First-principles data

Crystal; Case; Theory; DOS within ~0.4 eV of E_F [states/eV per atom]
Ta₂GaC MAX phase; Cl substitutional on C (Cl_{C}), 1 in every 8 substituted; DFT (PBEsol); 0.376